Calculated properties

Q: What does PBE give for Mg2CdHgTe4 in No. 8?
A: The volume per atom is 35 Å³ per atom.

Task: estimate the PBE result for the (1 1 1) TeS3 surface in No. 229 (t_film = 6.4 Å).
Answer: work function φ 5.5 eV

Q: What does HSE06@PBE give for the (1 0 0) NaInSeTe surface in No. 12 (t_film = 4.0 Å)?
A: The IP is 6.3 eV.

Task: estimate the PBEsol result for the (1 1 0) TiVMnCo surface in No. 99 (t_film = 6.2 Å).
Answer: magnetic moment per atom 0.1 μB/atom

Experiment gives the (110) surface of GaSb (F-43m) an ionisation energy of 4.79 eV (single crystal, (110) face, 1x1 surface).
Q: What does HSE06 give for the (1 1 0) zincblende GaSb surface (t_film = 8.6 Å)?
A: The IP is 4.9 eV.

Task: estimate the PBEsol result for Li2Pd4BiAsO8 in No. 99 (remark: doubtful: it includes the strain energy of another functional's geometry).
Answer: mixing enthalpy with respect to P4/nmm LiPd2BiO4 and P4/nmm LiPd2AsO4 -1.659 meV per atom

Task: estimate the PBEsol result for a neutral Ru interstitial in fcc Ru (27 atoms per supercell).
Answer: maximum change in position of a host atom 1.045 angstrom

Experimentally, bulk PbSnS2 (Pnma) has an optical gap of 1.05 eV.
Q: What does HSE06 give for a sheet of PbSnS2 in P21/m (3 layers) (remark: doubtful: the cells may differ in a second way, such as a distortion that only some of them made, so their differences needn't come from the stated change)?
A: The theoretical band gap is 1.5 eV.